Simulation summary

The V_P defect in trigonal calcium magnesium phosphide (CaMg2P2) (P-3m1, #164) was studied in a hydrogen-like model (on r2SCAN+rVV10's band mass), where its donor ionization energy ΔED from the conduction band edge equals 0.03 eV.